Computed values

At the GGA-PBEsol level, the (110) surface of CoAg3Zn4 (P4/mmm) (10.1 Å film) shows a work function of 4.55 eV.
According to r2SCAN+D3(BJ), a two-dimensional (2D) nanosheet of WMo3ReS10 (Cm, monoclinic) (layer number N = 1) has a work function of 4.25 eV.
According to GGA-PBEsol, the (110) surface of Ti2Ag3 (P4/nmm) (7.1 Å film) has a work function of 4.44 eV.
According to BEEF-vdW, the (001) surface of Ta3WMo (C2/m) (11.1 Å film) has a work function of 4.29 eV.
At the GGA-PBEsol level, a Nb2CN(11-20) slab (P63/mmc, hexagonal) (t_film = 7.8 Å) shows a work function of 3.74 eV.
According to HISS, an InBiO2(10-10) slab (P63/mmc, hexagonal) (t_film = 14.5 Å) has a work function of 4.08 eV.
According to r2SCAN meta-GGA, a LiBa2RuO6(110) slab (Fm-3m, cubic) (t_film = 11.3 Å) has a work function of 5.06 eV.
At the r2SCAN meta-GGA level, the (0001) surface of MnPt3Sb8 (R-3) (3.7 Å film) (remark: not the ground state; doubtful) shows a work function of 4.41 eV.
According to GGA-PBEsol, a LaSnO(100) slab (P4/nmm, tetragonal) (t_film = 10.1 Å) has a work function of 2.82 eV.
At the SOGGA level, a Hf2ZrIn3(010) slab (Cmmm, orthorhombic) (t_film = 13.1 Å) shows a work function of 3.91 eV.
At the GGA-PBEsol level, a (001) thin film of ZrNb2Mo2 (~9 Å thick, indexed on the ordered crystal's axes) shows a work function of 4.51 eV.
At the HSE12s level, a RhPdZnAl(110) slab (P4mm, tetragonal) (t_film = 4.3 Å) (remark: doubtful) shows a work function of 4.64 eV.
At the r2SCAN meta-GGA level, a Ti2Pt3Cu3(10-10) slab (R32, rhombohedral) (t_film = 8.1 Å) shows a work function of 4.49 eV.
According to rVV10, a LaRh4Sn6(001) slab (I-42m, tetragonal) (t_film = 14.4 Å) has a work function of 4.75 eV.
At the DFT-LDA level, a FeCoSb4(110) slab (P2/m, monoclinic) (t_film = 11.2 Å) (remark: doubtful) shows a work function of 4.67 eV.
At the r2SCAN+SOC level, a Ba2Cu4Zn5(001) slab (C2/m, monoclinic) (t_film = 18.7 Å) shows a work function of 3.09 eV.